TaPbS2 (P63/mmc), (11-20) surface, 5.1 Å film | GGA-PBE | surface energy 0.97 J/m2
1T-SnSSe, 2D sheet, 4 ML | LDA (remark: doubtful) | electron affinity 5.28 eV
rhombohedral NbZrC₂ (R3̄m, rhombohedral), neutral Cᵢ, 28-atom host supercell, chemical potentials taken from the elemental phases | r²SCAN | defect formation energy 4.14 eV
cubic PdSe₂ (Pa3̄, cubic), neutral Pd_{Se}, 24 atoms/cell | GGA-PBEsol | mean outward shift of the defect site's first shell of neighbours 0.033 Å | largest shift of a host atom 0.229 Å